{"compound": "MgGa2Ge2O8", "space_group": "P21/c", "method": "r²SCAN", "magnetization M [μB/atom]": 0.0}